Simulation summary

TiSn3Se8 (R-3m) by WC (remark: doubtful: it includes the strain energy of another functional's geometry) -> energy of formation -0.52 eV per atom
GaSBr (Pmmn) by DFT-PBE (remark: doubtful: it includes the strain energy of another functional's geometry) -> energy of formation -0.72 eV per atom
antimony tetroxide (SbO2) (Fm-3m) by DFT-PBE -> energy of formation -0.81 eV per atom [measured: Sb2O4 (phase not stated): formation enthalpy = -213 kcal/mol (298 K)]
ordered InSe0.5S0.5 (R3m) by SevenNet-0+D3(BJ) (machine-learned potential) -> energy of formation -0.55 eV per atom
CrWN2 (Cm) by DFT-PBEsol -> energy of formation -0.16 eV per atom
ScAlO3 (R3), R3 order with 62% unlike pairs by MACE-MPA-0 (machine-learned potential) -> energy of formation -3.35 eV per atom
NbTi3Si4 (Pmmm) by DFT-PBEsol (remark: doubtful: it includes the strain energy of another functional's geometry) -> energy of formation -0.57 eV per atom
ScB2AlN4 (P-42m) by DFT-PBEsol (remark: doubtful: it includes the strain energy of another functional's geometry) -> energy of formation -0.92 eV per atom
Sn2SrCaTi4O12 (I4/mmm) by SevenNet-0 (machine-learned potential) -> energy of formation -2.70 eV per atom
TbSmFe2B8 (I4/mmm) by DFT-PBE -> energy of formation -0.51 eV per atom
ordered ZnTe0.5S0.5 (Cm) by DFT (LDA) -> energy of formation -0.64 eV per atom
Ru2Ni (P6_3/mmc) by DFT-PBE (remark: doubtful: it includes the strain energy of another functional's geometry) -> energy of formation 0.10 eV per atom